We ran r2SCAN ΔSCF on an O atom (neighbours Ga at 1.84 Å (which has 4 O), Ga at 1.86 Å (4 O), Zn at 1.91 Å (4 O)) in amorphous Ga-Zn oxide (Ga:Zn = 2:1) (defect-free, quenched sample 1) (remark: not checked against measurements; a learned potential made the glass) and found that its ΔBE(O 1s) relative to the O mean in the defect-free film is 0.31 eV. When the etch step (*GeF)(*Si)2SiF + HF(g) → (*GeF)(*Si)SiF2 + *SiH (HF breaking the Si-Si back bond) on (100) surface of Si0.5Ge0.5 in the 2×1 reconstruction with one F at each end of every dimer (at the Si that starts bonded to F at 1.60, Si at 2.35, Si at 2.36 and Ge at 2.47 Å, whose 2.36 Å bond breaks, 1.22 nm² cell) is calculated with HSE06-D3(BJ)//r2SCAN+rVV10 (remark: not checked against measurements; one random arrangement of the alloy), the pre-reaction adsorption energy (negative = favorable) is -0.48 eV and the ΔE (separated reactants → product) is -0.68 eV. We ran transition-state theory on PBEsol with r2SCAN+rVV10's prefactor on a lone Ta ad-atom on Mo(110) (remark: the same calculation in r2SCAN+rVV10 missed its lab check on barriers) and found that its hopping rate per path in the easiest direction at 25 °C is 1300 s⁻¹, its hopping rate per path in the easiest direction at 100 °C is 82000 s⁻¹, its hopping rate per path in the easiest direction at 250 °C is 9.6e+06 s⁻¹ and its hopping rate per path in the easiest direction at 400 °C is 1.3e+08 s⁻¹. When the reaction SnH4(g) → SnH3* + H* (dissociative adsorption) at the two atoms of one dimer (bare Si and bare Si) on otherwise H-covered Si(001)-2×1 (2.36 nm² cell) is calculated with RPBE//r2SCAN+rVV10 (remark: not checked against measurements), the adsorption energy prior to reaction, negative for binding is -0.10 eV and the reaction energy ΔE, separated reactants → product is -2.07 eV. When the reaction Rh(C2H4)2(Cp)* → Rh(cyclo[CCHCHCHCH])(C2H4)2* + H* on Si-terminated MnP-type RhSi(011) (axes b < a < c) is calculated with RPBE//rev-vdW-DF2 (remark: this method puts whole depositions too far uphill), the ΔEr (each adsorbed species calculated separately) is -0.25 eV. We ran ωB97M-V//ωB97X-D3(BJ) on gaseous Ru(PF3)2⁻ (anion of: bis(trifluorophosphine)ruthenium) and found that its spin multiplicity of the lowest electronic state is 2. We ran DFT-HSE06 on C on Si's site near the interface of SiO2 on 4H-SiC(1-100) (2.0 Å into the 4H-SiC from interface 1, at a site bonded to 4 C) (remark: one site in one model; one charge is only metastable; includes a wider rearrangement of the stack; this method missed its lab check) and found that its thermodynamic charge-state transition energy (+2/+1) measured from the valence band top of 4H-SiC is -0.92 eV, its EC − E(+2/+1) for 4H-SiC is 4.06 eV, its defect level (+2/+1) above EV of a-SiO2 is 1.23 eV and its energy from the +2/+1 transition level up to the amorphous SiO2 CBM is 6.24 eV. We ran r2SCAN on HSE06 geometries on the Ge_Al–V_O center in alpha-Al2O3 [R-3c] (charge -2, spin 1/2, about C1 symmetry, nucleus: O with 3 Al at 1.77 to 1.85 Å, 2.41 Å from the atom with the most spin) and found that its electric quadrupole interaction constant eQV_zz/h of O-17 is 2.40 MHz and its Voronoi atomic spin population ρ is 0.098 electrons.